Calculated properties

We ran HSE06 hybrid DFT on Al2GaInP4 [P222] and found that its theoretical band gap is 0.00 eV. We ran HSE06 hybrid DFT on Pt3CrS8 [C2/m] and found that its theoretical band gap is 0.00 eV. We ran DFT (PBEsol) on IrFeZn6 [Pmm2] (remark: not the ground state) and found that its magnetization M is 0.23 μB per atom. When Cd3Mg2Se3Te2 [R3m] (at 4 GPa) is calculated with r2SCAN meta-GGA, the cell volume per atom is 22.8 A^3/atom. When Y3SbO6 [R-3] is calculated with AM05 (remark: doubtful), the hole effective mass (harmonic mean over directions) is 2.024 m₀. We ran r2SCAN meta-GGA on Cd4Pd4La3 [Immm] and found that its average DOS within approximately ±0.4 eV of the Fermi level is 0.555 states/eV per atom, its G_VRH is 18.20 GPa, its E_Hill is 50.77 GPa, its Poisson's ratio (Hill) is 0.395, its polycrystalline longitudinal elastic wave velocity vl is 3.521 km s⁻¹ and its isotropic aggregate VS is 1.468 km s⁻¹. We ran PBEsol+D3(BJ) on ZnCa2O3 [P-3m1] and found that its cell volume per atom is 11.8 A^3/atom. We ran DFT (PBEsol) on Li3Mg [Pm-3m] (remark: without LO-TO splitting) and found that its ω_max(Γ) is 345 cm^-1. When AlAgPtRu [F-43m] is calculated with DFT (PBEsol), the cell volume per atom is 14.9 A^3/atom. We ran HSE12 on AgBC4N4 [P-43m] (-1.6% (001) biaxial strain) and found that its theoretical band gap is 6.53 eV. We ran TM on Cr8Nb [I4/mmm] (remark: doubtful: it includes the strain energy of another functional's geometry) and found that its heat of formation is 0.10 eV per atom. We ran r2SCAN meta-GGA on MoTi4GeSi2 [Imm2] and found that its lattice parameter a is 3.692 angstrom, its unit-cell parameter b is 4.258 angstrom, its c is 15.33 angstrom, its volumetric mass density is 5.737 g/cm³ and its average nearest-neighbor distance ⟨dNN⟩ is 2.652 angstrom. When Bi2SnCd [Pmmn] (fixed HgSnBi2 cell) is calculated with optB88-vdW, the average DOS within approximately ±0.2 eV of the Fermi level is 0.481 states/eV per atom. We ran DFT (PBEsol) on Al5Ru2Ti [Cm] and found that its average DOS within approximately ±0.2 eV of the Fermi level is 0.611 states/eV per atom. We ran rev-vdW-DF2 on HfGeSeTe3 [Cmc2_1] and found that its cell volume per atom is 28.6 A^3/atom. We ran r2SCAN meta-GGA on SrScSb [I4/mmm] and found that its lattice parameter a is 4.660 angstrom, its c is 16.82 angstrom, its volumetric mass density is 4.623 g/cm³ and its average nearest-neighbor distance ⟨dNN⟩ is 3.198 angstrom.